Formula	System	Functional	Remark	Partial charge of the reacting N atom at the transition state from Bader analysis [e]	Partial charge of the reacting Br atom at the transition state from Bader analysis [e]
bare (100) face of TiN	reaction TiBr4 → TiBr3* + Br* at a full inhibitor layer of butanethiol (bound by BuSH → C4H9S* + ½ H2; 5.6 per nm²), less one molecule per cell,, 1.78 nm² cell	r2SCAN+rVV10	an unconfirmed saddle; the inhibitors move aside, over an unknown barrier; the reference layer relaxed to a lower form	-1.86	-0.58